Simulation summary

a calculation of the electrons' pair interaction (RPA screening on LDA's bands) gives Zr2V3Ni in P63/mmc a screened Coulomb repulsion μ of 0.31.
a calculation of the electrons' pair interaction (RPA screening on LDA's bands) gives B1 CV a screened Coulomb repulsion μ of 0.32.
a calculation of the electrons' pair interaction (RPA screening on LDA's bands) predicts that AsSc₃Te₂ in No. 166 has a screened Coulomb repulsion μ of 0.38.
a calculation of the electrons' pair interaction (RPA screening on LDA's bands) predicts that Y2Sc3Rh2 in C2/m has a screened Coulomb repulsion μ of 0.45.
a calculation of the electrons' pair interaction (RPA screening on LDA's bands) predicts that OSc₄Zr in No. 15 has a screened Coulomb repulsion μ of 0.42.